Computed values

HSE06+D3 predicts that CBrAs (No. 160) (-1% equibiaxial strain in (0001)) has a computed lowest direct band-gap energy E<sub>dir</sub> of 4.094 eV and a hole eff. mass (directional harmonic avg.) of 1.285 m_e. MVS predicts that Pd₃TeSSe₄ (#156) has a density of electronic states g(E) within roughly 0.2 eV on either side of the Fermi level of 0.418 states/eV per atom. r²SCAN+rVV10 predicts that ordered Zr<sub>0.5</sub>Ti<sub>0.5</sub>S<sub>0.5</sub>Se<sub>1.5</sub> (No. 6) (+1% [001] uniaxial strain) has an a-axis length of 6.047 Å, a unit-cell edge length b of 3.635 Å, a cell length c of 6.375 Å, a D<sub>calc</sub> of 4.835 g cm⁻³, an average nearest-neighbor distance of 2.534 Å and a shortest bond length from S to its first coordination sphere of 2.449 Å. DFT-PBEsol predicts that La<sub>2</sub>VNiO<sub>6</sub> (No. 148) (remark: not the ground state) has a magnetization M of 0.24 μ_B/atom. DFT-r2SCAN gives gamma-Mg<sub>2</sub>GeO<sub>4</sub> (7.5 GPa) a computed energy band gap of 4.34 eV. When Mg2GeO4 (spinel, Fd-3m) is measured, the optical gap is 5.1 eV (film, spectroscopic ellipsometry). DFT-HSE06 gives CuS2O7 (P-1) a highest spin magnetic moment among all atomic sites of 0.821 Bohr magnetons. rev-vdW-DF2 gives Hf2VS4Se2 (P3m1) a formation energy per atom of -1.22 eV per atom. DFT-PBEsol gives TiAlO3 (Pnma) (+1.5% biaxial strain in the (001) plane) an atomic volume of 9.1 A^3/atom. HSE06+BSE predicts that zinc blende MgSe (No. 216) ([001]–[110] shear strain: +1.12%) has a n<sub>BSE</sub>(589 nm) of 2.459. In experiments on unstrained MgSe (phase not stated), the refractive index is 2.48 (at 589 nm). Stillinger-Weber (force field) predicts that Cd<sub>6</sub>S<sub>5</sub>Te (No. 146) has an atomic volume of 26.2 A^3/atom. SevenNet-0+D3(BJ) (machine-learned potential) predicts that C<sub>4</sub>H<sub>6</sub>O<sub>2</sub>S<sub>2</sub> (No. 2) (remark: doubtful: it relaxed to a cell whose proportions differ from the given one's by over 8%) has a formation energy per atom of -0.44 eV per atom. DFT-PBEsol predicts that Ba<sub>3</sub>In<sub>2</sub>O<sub>6</sub> (No. 139) (-2.4% equibiaxial strain in (001)) has a median photon energy of the optical transitions of 7.570 eV, a total energy per atom referenced to zero strain of 13.90 meV per atom and a ⟨σ<sub>∥</sub>⟩ (tension positive) of -5.419 GPa.